Simulation summary

HSE06 on r²SCAN+rVV10 geometries gives an antiparallel bilayer of GaSe-type AlS on GaS in AbbA BaaB stacking (stacking order: bottom → top, anions: uppercase, in-plane lattices: strained to match) (remark: not checked against measurements) an E_VBM − E_vac (top-side vacuum, k at 0.20 of Γ→K) of -6.544 eV, a proportion of the valence-band-edge state localised in layer 1 from the bottom of 55 %, a proportion of the valence-band-edge state localised in layer 2 from the bottom of 45 %, a conduction band edge at M with respect to the vacuum level above the slab of -3.957 eV, a layer-projected weight of the conduction band minimum (CBM) on layer 1 from the bottom of 10 % and a layer-projected weight of the conduction band minimum (CBM) on layer 2 from the bottom of 90 %.
HSE06 on r²SCAN+rVV10 geometries predicts that a bilayer of GaSe-type Ga2SSe (S-Ga-Ga-Se from the bottom) on HfS2 in AbC AbbA stacking (stacking order: bottom → top, anions: uppercase, in-plane lattices: strained to match) (remark: not checked against measurements) has an E_VBM − E_vac (top-side vacuum, k at 0.17 of Γ→K) of -6.368 eV, a proportion of the valence-band-edge state localised in layer 1 from the bottom of 12 %, a proportion of the valence-band-edge state localised in layer 2 from the bottom of 88 %, a conduction band edge at M with respect to the vacuum level above the slab of -4.719 eV, a layer-projected weight of the conduction band minimum (CBM) on layer 1 from the bottom of 99 % and a layer-projected weight of the conduction band minimum (CBM) on layer 2 from the bottom of 1 %.
HSE06 on r²SCAN+rVV10 geometries gives 6L WSe2 (AbA/BcB/CaC/AbA/CaC/AbA) (atomic planes listed from the bottom, A/B/C for anions and a/b/c for cations) (remark: not checked against measurements) a Γ-point valence band edge referenced to the upper vacuum level of -5.259 eV, a proportion of the valence-band-edge state localised in layer 1 from the bottom of 1 %, a proportion of the valence-band-edge state localised in layer 2 from the bottom of 7 %, a proportion of the valence-band-edge state localised in layer 3 from the bottom of 24 %, a proportion of the valence-band-edge state localised in layer 4 from the bottom of 39 % and a proportion of the valence-band-edge state localised in layer 5 from the bottom of 24 %.
PBEsol with spin-orbit coupling predicts that monolayer TaOI2 (NbOI2 type) (optimized from a polar starting geometry) (remark: not checked against measurements; it has no polar well) has a valence band maximum relative to the vacuum above (at X) of -4.952 eV and a conduction band minimum at Γ relative to the top vacuum level of -4.092 eV.
HSE06 on r²SCAN+rVV10 geometries gives a van der Waals bilayer of WSSe in AbA BcB registry with the Se sides of its two Se-W-S layers facing each other (vertical pressure Pz = 4 GPa, site labels in bottom-up order, uppercase anions) (remark: not checked against measurements) a Γ-point valence band edge referenced to the upper vacuum level of -5.900 eV, a proportion of the valence-band-edge state localised in layer 1 from the bottom of 44 %, a proportion of the valence-band-edge state localised in layer 2 from the bottom of 56 %, an energy of the conduction band bottom at K with the top-side vacuum level set to zero of -4.124 eV, a layer-projected weight of the conduction band minimum (CBM) on layer 1 from the bottom of 100 % and a layer-projected weight of the conduction band minimum (CBM) on layer 2 from the bottom of 0.00 %.
optB86b-vdW predicts that an AbbA BaaB Ga2SeTe homobilayer of GaSe-type layers, sequence Se-Ga-Ga-Te / Te-Ga-Ga-Se from the bottom up (atomic planes listed from the bottom, A/B/C for anions and a/b/c for cations) (remark: not checked against measurements) has an energy of the valence band top measured from the vacuum level above of -5.532 eV and a CBM vs. vacuum (top surface) of -4.525 eV.
optB86b-vdW gives the AbC BaC structure of the antiparallel (AP) bilayer with CdCl2 above SnSe2 (stacking order: bottom → top, anions: uppercase, in-plane lattices: strained to match) (remark: not checked against measurements) an energy of the valence band top measured from the vacuum level above of -6.036 eV and a CBM vs. vacuum (top surface) of -5.340 eV.
r²SCAN+rVV10 gives AbBcA BaCcB-stacked bilayer Al2Se3 (α-In2Se3 structure) with the tetrahedral sides facing outward (atomic planes listed from the bottom, A/B/C for anions and a/b/c for cations) (remark: not checked against measurements) a valence band edge relative to the vacuum level above the top surface (at 0.24 of the distance from Γ to M) of -4.876 eV, a proportion of the valence-band-edge state localised in layer 1 from the bottom of 59 %, a proportion of the valence-band-edge state localised in layer 2 from the bottom of 41 %, a conduction band edge at M with respect to the vacuum level above the slab of -2.921 eV, a layer-projected weight of the conduction band minimum (CBM) on layer 1 from the bottom of 27 % and a layer-projected weight of the conduction band minimum (CBM) on layer 2 from the bottom of 73 %.
rev-vdW-DF2 with spin-orbit coupling predicts that a bilayer of HfSSe (S-Hf-Se from the bottom) in AbC BaC stacking (atomic planes listed from the bottom, A/B/C for anions and a/b/c for cations) (remark: not checked against measurements) has a Γ-point valence band edge referenced to the upper vacuum level of -5.760 eV, a proportion of the valence-band-edge state localised in layer 1 from the bottom of 25 %, a proportion of the valence-band-edge state localised in layer 2 from the bottom of 75 %, a conduction band edge at M with respect to the vacuum level above the slab of -5.256 eV, a layer-projected weight of the conduction band minimum (CBM) on layer 1 from the bottom of 99 % and a layer-projected weight of the conduction band minimum (CBM) on layer 2 from the bottom of 1 %.
HSE06 on r²SCAN+rVV10 geometries predicts that a parallel bilayer of GaSe-type AlTe in AbbA BccB stacking (atomic planes listed from the bottom, A/B/C for anions and a/b/c for cations) (remark: not checked against measurements) has an E_VBM − E_vac (top-side vacuum, k at 0.12 of Γ→K) of -5.476 eV, a proportion of the valence-band-edge state localised in layer 1 from the bottom of 49 %, a proportion of the valence-band-edge state localised in layer 2 from the bottom of 51 %, a conduction band edge at M with respect to the vacuum level above the slab of -3.477 eV, a layer-projected weight of the conduction band minimum (CBM) on layer 1 from the bottom of 54 % and a layer-projected weight of the conduction band minimum (CBM) on layer 2 from the bottom of 46 %.
rev-vdW-DF2 with spin-orbit coupling predicts that a two-layer ZrSSe on ZrSe2 heterostructure in the AbC AcB stacking, with S-Zr-Se sequence from the bottom in the top layer (stacking order: bottom → top, anions: uppercase, in-plane lattices: strained to match) (remark: not checked against measurements; rough, as the gap is nearly or fully closed) has a Γ-point valence band edge referenced to the upper vacuum level of -5.519 eV, a proportion of the valence-band-edge state localised in layer 1 from the bottom of 99 %, a proportion of the valence-band-edge state localised in layer 2 from the bottom of 1 %, a conduction band edge at M with respect to the vacuum level above the slab of -5.374 eV, a layer-projected weight of the conduction band minimum (CBM) on layer 1 from the bottom of 48 % and a layer-projected weight of the conduction band minimum (CBM) on layer 2 from the bottom of 52 %.
r²SCAN+rVV10 gives a parallel bilayer of GaSe-type AlSe on GaSe in AbbA BccB stacking (sites lettered from the bottom, anions in capitals, strained to a common lattice) (remark: not checked against measurements) an E_VBM − E_vac (top-side vacuum, k at 0.18 of Γ→K) of -5.763 eV, a proportion of the valence-band-edge state localised in layer 1 from the bottom of 59 %, a proportion of the valence-band-edge state localised in layer 2 from the bottom of 41 %, a conduction band edge at M with respect to the vacuum level above the slab of -3.847 eV, a layer-projected weight of the conduction band minimum (CBM) on layer 1 from the bottom of 14 % and a layer-projected weight of the conduction band minimum (CBM) on layer 2 from the bottom of 86 %.